harmonic transition-state theory on r²SCAN+rVV10//rev-vdW-DF2 predicts that bond scission in TiI4* yielding TiI3* + I* on Al-terminated Al3Ti(110) after adsorption of an additional 17.1 Al atoms nm⁻² (lateral cell area: 1.4 nm²) (remark: the same calculation in rev-vdW-DF2 missed its lab check on clean surfaces' barriers; the saddle has no imaginary mode on a rigid slab; may be too fast, as any rise to the separated fragments isn't counted) has a log10 of the reactive sticking probability at 300 °C of 0.0. HSE06//r²SCAN+rVV10 predicts that a single H adatom on the bare anatase TiO2(101) surface (remark: the same calculation in r2SCAN+rVV10 missed its lab check on barriers; the program warned about an electronic state) has an adatom migration barrier for hopping in the most favorable direction of 0.890 eV and a ΔE_hop, second easiest direction of 1.449 eV. PBEsol gives polar orthorhombic ZrO2 (space group 29) with cation-site Er at 6.25% and compensating O vacancies on 1.56% of the O sublattice ((111) epitaxial film, biaxial strain of 0%, alloy modelled by one Zr30Er2O63 SQS, spatially uniform switching by oxygen transit through the metal planes, via Pbcm) (remark: the same calculation in r2SCAN+rVV10 missed its lab check; real films switch at far lower fields) a homogeneous-switching coercive field from the path's steepest slope, forward of 16.4 MV/cm and an ideal coercive field from the steepest point of the switching energy profile, backward of 15.0 MV/cm. r²SCAN gives a Mo atom occupying a Zn lattice site in cubic zinc monosulfide (remark: this charge state isn't settled) a minimum Mo–S interatomic distance in charge state +1 of 2.37 Å, a Mo off-site displacement, q = +1 of 0.12 Å, a minimum Mo–S interatomic distance in charge state 0 of 2.41 Å and a Mo off-site displacement, q = 0 of 0.01 Å. HSE06 gives a Rh atom occupying a Ga lattice site in 3C-gallium monophosphide an upper limit of the stable charge-state range of 1 e and a lowest thermodynamically stable charge state of -2 e. optB88-vdW//rev-vdW-DF2 gives HI adsorbed on the Mo(110) surface at an ethylbenzene precoverage of 1.7 nm⁻² (1.75 nm² cell, PhEt: ethylbenzene) (remark: the same calculation in rev-vdW-DF2 missed its lab check on clean surfaces; an adsorbed state may be short-lived; the search may have missed a lower arrangement of the layer; the clean surface's cell may differ in width) a change in E_ads with respect to the pristine surface (positive = less strongly bound) of 0.03 eV. r²SCAN molecular dynamics gives the recoil ejection of HfS from the surface of S-substituted reconstructed clean monoclinic HfO2(001), with 0.9 S per nm² on O sites (collective kick of the HfS unit (shared ligands in) along the surface normal, outward, 5 Hf–O and 2 S–Hf bonds to the surface, Hf at −0.88 Å relative to the highest atom, 1.06 nm² cell, 0 K) (remark: not checked against measurements; the threshold for a recoil of one of its atoms alone could be quite different) a threshold recoil energy at which the Hf leaves as HfO2S of 21.0 eV. HSE06 on r²SCAN geometries predicts that an In atom (bonded to 6 O; 3.87 Å from the defect) at interstitial H (charge -1; as H on metal; nearest metals Zn at 1.6 Å, Zn at 1.8 Å, Zn at 3.0 Å, Zn at 3.6 Å and Ga at 3.7 Å) in amorphous In-Ga-Zn-O (In:Ga:Zn = 3:1:2) (remark: such values missed their lab check, which had only other elements; a learned potential made the glass; usually not the lowest form at this charge; includes a lasting rearrangement of the glass) has a QCC C_Q for In-115 of 184 MHz.